Computed values

We ran r2SCAN+D3(BJ) on HfZrTaTe₆ [Cm, No. 8] and found that its ρ is 7.452 g/cm^3, its mean distance to the closest neighbouring atom is 2.837 Å, its a-axis lattice constant is 17.84 Å, its b is 3.860 Å, its c lattice constant is 8.306 Å and its conventional-cell β is 108.7 degrees.

When Zn₃Al₃Ga₂ [R3̄m, No. 166] is calculated with r²SCAN, the ρ is 5.487 g/cm^3, the mean distance to the closest neighbouring atom is 2.731 Å, the a-axis lattice constant is 5.812 Å, the c lattice constant is 12.93 Å, the average bond length from Ga to its 6 closest atoms is 2.731 Å and the average bond length from Al to its 6 closest atoms is 2.731 Å.

We ran PBEsol on Mg7HgS2Te6 [Pm] and found that its ρ is 4.074 g/cm^3, its mean distance to the closest neighbouring atom is 2.654 Å, its a-axis lattice constant is 7.628 Å, its b is 4.425 Å, its c lattice constant is 14.72 Å and its conventional-cell β is 100.1 degrees.

When Sn₃Ge₃Se₂S₂Te₂ [Cm, No. 8] is calculated with PBEsol, the ρ is 5.932 g/cm^3, the mean distance to the closest neighbouring atom is 2.707 Å, the a-axis lattice constant is 17.85 Å, the b is 4.084 Å, the c lattice constant is 8.252 Å and the conventional-cell β is 102.0 degrees.

When ordered AuAsSe₀.₅S₀.₅ [Pc, No. 7] is calculated with HSE06+D3, the ρ is 7.996 g/cm^3, the mean distance to the closest neighbouring atom is 2.360 Å, the a-axis lattice constant is 5.693 Å, the b is 5.872 Å, the c lattice constant is 8.139 Å and the conventional-cell β is 91.30 degrees.

We ran PBEsol on Ti₉In₂GaN₃ [P3̄m1, No. 164] and found that its ρ is 6.099 g/cm^3, its mean distance to the closest neighbouring atom is 2.228 Å, its a-axis lattice constant is 5.840 Å, its c lattice constant is 7.117 Å, its average bond length from In to its 12 closest atoms is 2.927 Å and its average bond length from Ga to its 12 closest atoms is 2.893 Å.

We ran r²SCAN on Ti₂Pt₆Cu₃Ag [Cm, No. 8] and found that its ρ is 15.02 g/cm^3, its mean distance to the closest neighbouring atom is 2.658 Å, its a-axis lattice constant is 7.942 Å, its b is 7.346 Å, its c lattice constant is 6.255 Å and its conventional-cell β is 108.5 degrees.

When CaPbBi₂As₂O₁₂ [C2, No. 5] is calculated with r²SCAN, the ρ is 6.726 g/cm^3, the mean distance to the closest neighbouring atom is 1.950 Å, the a-axis lattice constant is 11.63 Å, the b is 9.104 Å, the c lattice constant is 5.254 Å and the conventional-cell β is 116.7 degrees.

We ran r²SCAN on Ba₂Ag₆In [P3̄m1, No. 164] and found that its ρ is 7.661 g/cm^3, its mean distance to the closest neighbouring atom is 2.986 Å, its a-axis lattice constant is 6.408 Å, its c lattice constant is 6.320 Å and its average bond length from Ba to its 18 closest atoms is 3.667 Å.

When Y₃PdPtCd₄ [Cm, No. 8] is calculated with r²SCAN, the ρ is 8.179 g/cm^3, the mean distance to the closest neighbouring atom is 2.851 Å, the a-axis lattice constant is 13.62 Å, the b is 4.000 Å, the c lattice constant is 9.286 Å and the conventional-cell β is 125.2 degrees.

We ran r²SCAN on BiSbOS₂ [Cmc2₁, No. 36] and found that its ρ is 6.114 g/cm^3, its mean distance to the closest neighbouring atom is 2.386 Å, its a-axis lattice constant is 3.819 Å, its b is 16.52 Å, its c lattice constant is 7.075 Å and its average nearest-neighbor distance for bismuth atoms is 2.334 Å.

When ordered Cd₀.₈Hg₀.₂Te₀.₂S₀.₂Se₀.₆ [Pm, No. 6] is calculated with PBEsol, the ρ is 6.043 g/cm^3, the mean distance to the closest neighbouring atom is 2.611 Å, the c lattice constant is 17.84 Å, the conventional-cell β is 97.97 degrees, the average bond length from S to its 4 closest atoms is 2.549 Å and the average bond length from Te to its 4 closest atoms is 2.783 Å.